DFT results

When simple cubic elemental silicon (started as Pm-3m) is calculated with rev-vdW-DF2, the density of states within about 0.4 eV of the Fermi level is 0.444 states/eV per atom. When trigonal In$_{5}$AlN$_{6}$ (P3m1, no. 156) (-1.5% biaxial strain in the (0001) plane) is calculated with GGA-PBE, the volume is 15 Å³ per atom. When monoclinic selenium disulphide (SeS$_{2}$) (C2, no. 5) (-1% biaxial strain in the (010) plane) is calculated with GW (G0W0 from PBE), the calculated smallest direct gap is 2.529 eV. We ran GGA-PBE on monoclinic Hf$_{3}$TiO$_{8}$ (P2/m, no. 10) (at 1.5 GPa) and found that its calculated band gap is 2.3 eV. Measurements on unstrained AlSb (zincblende, F-43m) find a band gap of 1.63 eV. When B3 aluminium antimonide (-2.4% uniaxial strain along [110]) is calculated with GW (G0W0 from PBE), the calculated band gap is 1.5 eV. We ran GGA-PBEsol on Ni3C (Pnma) (+2.4% uniaxial strain along [001]) and found that its density of states within about 0.4 eV of the Fermi level is 0.696 states/eV per atom, its energy relative to the unstrained cell is 3.588 meV/atom and its uniaxial stress, positive in tension is 5.435 GPa. We ran GGA-PBEsol on Sn2SiGeSe8 (P-1) and found that its longest distance from Se to its first shell of neighbours is 3.013 Å. When monoclinic SnSi$_{5}$ (P2$_{1}$/m, no. 11) (-2% biaxial strain in the (001) plane) is calculated with HSE03, the calculated band gap is 0.3 eV. When Zr4Al2CN (P-3m1) (-1.5% uniaxial strain along [11-20]) is calculated with GGA-PBEsol, the density of states within about 0.2 eV of the Fermi level is 0.368 states/eV per atom, the energy relative to the unstrained cell is 2.936 meV/atom and the uniaxial stress, positive in tension is -3.636 GPa. We ran GGA-PBEsol on SiTe2 (I-42d) and found that its hole mass (harmonic mean over directions) is 0.342 m_e. We ran MACE-MPA-0 (machine-learned potential) on orthorhombic Co$_{2}$RuPdSi$_{8}$ (Pmm2, no. 25) (remark: without LO-TO splitting) and found that its highest zone-center phonon is 364 cm⁻¹. We ran GGA-PBEsol on tetragonal CSi$_{5}$ (I$\bar{4}$m2, no. 119) and found that its volume is 16 Å³ per atom. When Li3V3NbO8 (C2/m) (-1.5% biaxial strain in the (001) plane) is calculated with PET-OMat-S (machine-learned potential), the volume is 10 Å³ per atom. We ran GGA-PBEsol on cubic TlAlO$_{2}$ (Fd$\bar{3}$m, no. 227) and found that its lowest optical phonon at the zone centre (negative if imaginary) is -181.7 cm⁻¹ and its mean electronic relative permittivity is 5.415. We ran GGA-PBE on tetragonal CsTlNb$_{2}$O$_{7}$ (P4/mmm, no. 123) (on the lattice of CsBiNb2O7) and found that its calculated band gap is 0.0 eV. When tetragonal MnCoPt (I4mm, no. 107) (+1.5% biaxial strain in the (100) plane) is calculated with GGA-PBEsol, the magnetic moment is 0.0 μB per atom. When hexagonal NbMoN$_{2}$ (P$\bar{6}$m2, no. 187) is calculated with SCAN, the density of states within about 0.2 eV of the Fermi level is 0.361 states/eV per atom. We ran PBE+D3(BJ) on monoclinic ScVAs$_{2}$Br$_{2}$ (Pm, no. 6) (+1.5% uniaxial strain along [010], other dimensions held) (remark: doubtful) and found that its hole mass (harmonic mean over directions) is 1.963 m_e. When HfVSe4 (Pc) is calculated with MACE-MPA-0 (machine-learned potential), the bulk modulus is 43 GPa. When WAg (Cmmm) is calculated with TPSS (remark: doubtful: it relaxed to a cell whose proportions differ from the given one's by over 8%), the formation energy is 0.7 eV per atom. When trigonal Ga$_{5}$Al$_{3}$Sb$_{3}$As$_{5}$ (P3m1, no. 156) is calculated with PET-OMAD-S (machine-learned potential), the formation energy is -0.2 eV per atom. We ran GGA-PBE on monoclinic BeCd$_{2}$ZnSe$_{4}$ (Pm, no. 6) (+1.5% biaxial strain in the (100) plane) and found that its calculated smallest direct gap is 0.975 eV. When orthorhombic W$_{3}$MoO$_{12}$ (Pmm2, no. 25) is calculated with r²SCAN, the volume is 14 Å³ per atom. We ran GGA-PBE on tetragonal niobium monophosphide (NbP) (I4$_{1}$md, no. 109) and found that its volume is 16 Å³ per atom.